First-principles data

formula & case & functional & remark & result \\
\hline
a-SiO$_{2}$ slab with 4.1 surface OH per nm² & reaction BuSH → SBu* + H* (by S-H scission, opening one of the surface's Si-O bonds; BuSH = butanethiol), 1.45 nm² of surface per supercell & HSE06-D3(BJ)//r2SCAN+rVV10 & r2SCAN+rVV10 missed its lab check on barriers; a lower path may exist; one patch of a glass that a learned potential made; the slab has a lower form & activation energy from the adsorbed state 1.65 eV; TS energy relative to separated reactants 0.62 eV \\
Si(100)-(2×1), with one H on each dimer atom & etch step (*Si)2(*SiH)SiF + HF(g) → (*Si)(*SiH)SiF2 + *SiH (HF breaking the Si-Si back bond), 1.18 nm² cell & r2SCAN+rVV10 & this method missed its lab check on barriers & activation barrier relative to the adsorbed state 1.56 eV; TS energy relative to separated reactants 1.17 eV; energy barrier for the back reaction 2.04 eV \\
otherwise clean Si(001)-(2×1) with one Ge substituent in the nearest equivalent top site unbonded to the site & reaction H* + H* → H2(g) (recombinative desorption) at the two atoms of one dimer (Si-H and Si-H), slab model with a 2.36 nm² lateral cell & HSE06-D3(BJ)//r2SCAN+rVV10 & r2SCAN+rVV10 missed its lab check on barriers & forward reaction barrier, E$_{a}$,fwd 2.43 eV; energy barrier of the reverse surface reaction, from adsorbed products 0.51 eV \\
a-Si$_{3}$N$_{4}$ slab terminated by NH$_{2}$ (4.3 nm⁻²) and NH (4.3 nm⁻²) & reaction RuCpEt(CO)2 → RuC9H10O2* (in which the surface's Si-N bond parts; RuCpEt(CO)2 = dicarbonyl(cyclopentadienyl)(ethyl)ruthenium), 1.16 nm² of surface per supercell & HSE06-D3(BJ)//r2SCAN+rVV10 & r2SCAN+rVV10 missed its lab check on barriers; its edge-sharing tetrahedra may be unusually reactive; one patch of a glass that a learned potential made; the slab has a lower form & activation energy from the adsorbed state 1.18 eV; TS energy relative to separated reactants 0.27 eV \\